Computed values

At the r2SCAN+rVV10 level, a trigonal magnesium chloride (0001)/6H silicon carbide (0001)B junction shows an ideal work of separation (W<sub>sep</sub>) of 0.232 J/m^2, a shortest interatomic distance across the interface of 2.76 Å and an interfacial dipole shift of -1.01 eV. At the r2SCAN+rVV10 level, a rock-salt lithium fluoride (100)/cubic lithium bromide (100) junction shows an ideal work of separation (W<sub>sep</sub>) of 0.224 J/m^2, a shortest interatomic distance across the interface of 2.23 Å and an interfacial dipole shift of -1.73 eV. At the r2SCAN+rVV10 level, a cubic barium stannate (110)/cubic gallium arsenide (110) junction shows an ideal work of separation (W<sub>sep</sub>) of 1.40 J/m^2, a shortest interatomic distance across the interface of 1.94 Å and an interfacial dipole shift of -0.817 eV. At the r2SCAN+rVV10 level, P63/mmc PtSb(10-10) on Fm-3m LiH(100) (remark: this method failed a lab check: work of separation) shows an ideal work of separation (W<sub>sep</sub>) of 0.292 J/m^2. At the r2SCAN+rVV10 level, a cubic potassium chloride (100)/tin selenide (010) (Cmcm) junction shows an ideal work of separation (W<sub>sep</sub>) of 0.315 J/m^2, a shortest interatomic distance across the interface of 3.39 Å and an interfacial dipole shift of -0.375 eV. According to r2SCAN+rVV10, a fcc aluminum(100)/tetragonal potassium tetrachloropalladate(II) (111) junction (remark: this method failed a lab check: work of separation) has an ideal work of separation (W<sub>sep</sub>) of 1.00 J/m^2. According to r2SCAN+rVV10, a tetragonal tin(110)/cubic sodium bromide (100) junction (remark: this method failed a lab check: work of separation) has an ideal work of separation (W<sub>sep</sub>) of 0.259 J/m^2. According to r2SCAN+rVV10, a cubic sodium chloride (100)/fluorite calcium fluoride (111) junction has an ideal work of separation (W<sub>sep</sub>) of 0.245 J/m^2, a shortest interatomic distance across the interface of 2.46 Å and an interfacial dipole shift of 0.369 eV. According to r2SCAN+rVV10, an orthorhombic YGe<sub>3</sub>(001)/cubic boron arsenide (111)B junction (remark: this method failed a lab check: work of separation) has an ideal work of separation (W<sub>sep</sub>) of 1.79 J/m^2. According to r2SCAN+rVV10, a cubic hafnium nitride (100)/cubic cobalt disilicide (111) junction has an ideal work of separation (W<sub>sep</sub>) of 2.71 J/m^2, a shortest interatomic distance across the interface of 2.11 Å and a work function difference (HfN minus CoSi<sub>2</sub>) of -3.03 eV. According to r2SCAN+rVV10, an orthorhombic magnesium dititanate (110)/perovskite yttrium scandate (110) junction has an ideal work of separation (W<sub>sep</sub>) of 1.62 J/m^2, a shortest interatomic distance across the interface of 1.78 Å and an interfacial dipole shift of 1.47 eV. According to r2SCAN+rVV10, a delafossite PtCoO<sub>2</sub>(0001)/cubic zirconium nitride (100) junction, fit 2 has an ideal work of separation (W<sub>sep</sub>) of 4.61 J/m^2, a shortest interatomic distance across the interface of 2.27 Å and a work function difference (PtCoO<sub>2</sub> minus ZrN) of 2.99 eV. According to r2SCAN+rVV10, a fcc platinum(100)/CsCl-type thallium chloride (100) junction (remark: this method failed a lab check: work of separation) has an ideal work of separation (W<sub>sep</sub>) of 0.908 J/m^2. At the r2SCAN+rVV10 level, a hexagonal thulium(10-11)/orthorhombic Sr<sub>2</sub>Sn(001) junction (remark: this method failed a lab check: work of separation) shows an ideal work of separation (W<sub>sep</sub>) of 1.36 J/m^2. At the r2SCAN+rVV10 level, a cubic calcium telluride (100)/half-Heusler YNiSb(100) junction shows an ideal work of separation (W<sub>sep</sub>) of 1.57 J/m^2, a shortest interatomic distance across the interface of 2.70 Å and an interfacial dipole shift of -0.642 eV. At the r2SCAN+rVV10 level, I4/mmm Pt2Si(100) on P63/m Si3N4(10-10) (remark: this method failed a lab check: work of separation) shows an ideal work of separation (W<sub>sep</sub>) of 2.16 J/m^2. According to r2SCAN+rVV10, a hexagonal niobium nitride (10-10)/orthorhombic diniobium carbide (100) junction, fit 4 has an ideal work of separation (W<sub>sep</sub>) of 3.80 J/m^2, a shortest interatomic distance across the interface of 1.99 Å and a work function difference (NbN minus Nb<sub>2</sub>C) of 1.91 eV. According to r2SCAN+rVV10, a tetragonal molybdenum dioxide (100)/rhombohedral alumina(0001) junction (remark: this method failed a lab check: work of separation) has an ideal work of separation (W<sub>sep</sub>) of 0.721 J/m^2. At the r2SCAN+rVV10 level, a tetragonal silver pertechnetate (001)/hafnium oxide (010) (Pbca) junction shows an ideal work of separation (W<sub>sep</sub>) of 1.58 J/m^2, a shortest interatomic distance across the interface of 2.11 Å and an interfacial dipole shift of -0.362 eV. At the r2SCAN+rVV10 level, a cubic FeCo(110)/tetragonal zinc fluoride (100) junction (remark: this method failed a lab check: work of separation) shows an ideal work of separation (W<sub>sep</sub>) of 1.17 J/m^2. At the r2SCAN+rVV10 level, a trigonal AgScSe<sub>2</sub>(10-12)/monoclinic hexaindium heptasulfide (001) junction shows an ideal work of separation (W<sub>sep</sub>) of 0.821 J/m^2, a shortest interatomic distance across the interface of 2.71 Å and an interfacial dipole shift of 0.172 eV. At the r2SCAN+rVV10 level, P42/mnm ZnF2(100) on Pnma Zr3N4(101) shows an ideal work of separation (W<sub>sep</sub>) of 2.04 J/m^2, a shortest interatomic distance across the interface of 1.91 Å and an interfacial dipole shift of 1.19 eV. At the r2SCAN+rVV10 level, Fm-3m LiCl(100) on Fm-3m NaF(100) shows an ideal work of separation (W<sub>sep</sub>) of 0.272 J/m^2, a shortest interatomic distance across the interface of 1.87 Å and an interfacial dipole shift of 0.964 eV. According to r2SCAN+rVV10, a rhombohedral yttrium oxyfluoride (0001)/hexagonal molybdenum diselenide (0001) junction has an ideal work of separation (W<sub>sep</sub>) of 0.285 J/m^2, a shortest interatomic distance across the interface of 3.02 Å and an interfacial dipole shift of -0.0676 eV.